First-principles data

Compound  Case  Functional  Remark  Result
perovskite BaTiO3:Ca (3 Ca_Ba per 8 f.u.)  one quasi-random cell, stress-free, space group Pmm2  r²SCAN+rVV10  not checked against measurements  average bond length at the Ca sites 2.599 Å; length of the shortest bond to any calcium atom 2.427 Å; effective number of neighbours coordinating calcium 8.7; largest deviation of Ca from its ideal lattice site 0.46 Å; average bond length at the Ba sites 2.818 Å; length of the shortest bond to any barium atom 2.722 Å
loss of one O atom from adsorbed CO2 to the surface, forming CO* and O*, on Si-terminated NbSi2(10-12)  -  rev-vdW-DF2  this method missed its lab check  transition-state level on the energy profile, with the gas-phase reactant as zero -0.41 eV